## a-SiOCN (11 at.% H, Si₄₀O₄₀N₁₈C₁₀H₁₄ supercell), one triplet O2 molecule, at one cell's lowest site, centred 2.95 Å from the nearest atom of the undisturbed glass, closest contact O to H 2.54 Å
r²SCAN+rVV10 results
remark: not checked against measurements; the glass is a bond-switching model; the search can miss sites where the gas takes an electron or reacts
solution energy (relative to the free gas, negative if bound): -0.30 eV
ZPE correction to E_sol: 0.02 eV

## Ti2N (P42/mnm), O trapped at a vacancy of Ti, O next to 5 Ti and 2 N, including the vacancy's formation, O taken from O2 gas, removed Ti referred to the pure element
r²SCAN+rVV10 on rescaled r²SCAN geometries results
remark: not checked against measurements
dissolution energy neglecting zero-point vibrations: -0.90 eV
energy of solution corrected for zero-point vibrations using r2SCAN frequencies: -0.87 eV

## interstitial Y atom in amorphous hydrogenated silicon nitride, a-SiN:H, containing 20 at.% H, charge 0, mean over cells' lowest sites
r2SCAN results
remark: not checked against measurements; the glass is a bond-switching model; the guest binds to a flaw of the glass in some cells
heat of solution relative to bulk Y: -1.03 eV
incorporation energy relative to an isolated Y atom: -5.14 eV

## Bi_i in amorphous SiO₂, charge +3, Fermi level at mid-gap, mean over cells' lowest sites
HSE06 on r²SCAN geometries results
remark: not checked against measurements; a learned potential made the glass
incorporation energy relative to an isolated Bi atom: 4.02 eV

## hexagonal titanium silicon carbide (Ti₃SiC₂) (P6₃/mmc), W_Ti defect, the lowest of the inequivalent sites
PBEsol on r²SCAN geometries results
remark: not checked against measurements
solution energy of W relative to bulk W and bulk Ti: 0.91 eV

## non-crystalline Ga₂O₃, one H2 molecule, at one cell's lowest site, centred 2.35 Å from the nearest atom of the undisturbed glass, closest contact H to Ga 2.37 Å
r²SCAN+rVV10 results
remark: not checked against measurements; a learned potential made the glass; bonds of the glass change; for the intact gas, which may also react with the glass
solution energy (relative to the free gas, negative if bound): 0.23 eV
ZPE correction to E_sol: 0.14 eV

## cubic hafnium nitride (HfN) (Fm3̄m), Al_Hf defect
PBEsol on r²SCAN geometries results
remark: not checked against measurements
solution energy of Al relative to bulk Al and bulk Hf: 2.19 eV

## interstitial K in organosilicate glass (SiCOH) where methyl groups number one-third of the Si atoms, charge +1, Fermi level at mid-gap, mean over cells' lowest sites
r2SCAN results
remark: not checked against measurements; the glass is a bond-switching model
heat of solution relative to bulk K: -1.94 eV
incorporation energy relative to an isolated K atom: -2.79 eV

## orthorhombic titanium disilicide (TiSi₂) (Fddd), Nᵢ defect, most stable site, N next to 2 Si and 1 Ti, N taken from N2 gas
r²SCAN+rVV10 on rescaled r²SCAN geometries results
remark: not checked against measurements
dissolution energy neglecting zero-point vibrations: 0.47 eV
energy of solution corrected for zero-point vibrations using r2SCAN frequencies: 0.51 eV

## an extra W atom in amorphous Ti47N33O20, relaxed from the largest voids, mean over sites
r2SCAN results
remark: not checked against measurements; a learned potential made the glass
heat of solution relative to bulk W: 2.53 eV

## orthorhombic dinickel silicide (Ni₂Si) (Pnma), O bound to the Si vacancy, O next to 1 Si and 4 Ni, including the vacancy's formation, O taken from H2O with release of H2, removed Si referred to the pure element
r²SCAN+rVV10 on rescaled r²SCAN geometries results
remark: not checked against measurements
dissolution energy neglecting zero-point vibrations: 3.90 eV
energy of solution corrected for zero-point vibrations using r2SCAN frequencies: 3.69 eV

## hexagonal pentatitanium trisilicide (Ti₅Si₃) (P6₃/mcm), Pt_Si defect, rich limits set by the pure elements or spontaneous vacancies, ignoring other compounds
optB86b-vdW on r²SCAN geometries results
remark: not checked against measurements; a lower electronic state may exist
Pt impurity formation energy in the Ti-rich limit, referenced to bulk Pt: -1.59 eV
Pt impurity formation energy in the Si-rich limit, referenced to bulk Pt: 0.48 eV

## cubic platinum dialuminide (PtAl₂) (Fm3̄m), Cl bound to the Al vacancy, Cl next to 4 Pt and 6 Al, including the vacancy's formation, Cl taken from Cl2 gas, removed Al referred to the pure element
r2SCAN results
remark: not checked against measurements
dissolution energy neglecting zero-point vibrations: 2.18 eV
dissolution energy including zero-point vibrational energy: 2.19 eV

## Ru_i in amorphous W₂N, relaxed from the largest voids, mean over sites
RPBE on r²SCAN geometries results
remark: not checked against measurements; a learned potential made the glass
heat of solution relative to bulk Ru: 0.31 eV

## an extra Ga atom in organosilicate glass (SiCOH) with two methyl groups to three Si, charge +1, Fermi level at mid-gap, mean over cells' lowest sites
r2SCAN results
remark: not checked against measurements; the glass is a bond-switching model
heat of solution relative to bulk Ga: 1.40 eV
incorporation energy relative to an isolated Ga atom: -1.44 eV

## interstitial Mg in OSG (SiCOH) (a quarter of bridging linkages CH₂), charge 0, mean over cells' lowest sites
DD-PBE0 on r²SCAN geometries results
remark: not checked against measurements; the glass is a bond-switching model
incorporation energy relative to an isolated Mg atom: -0.67 eV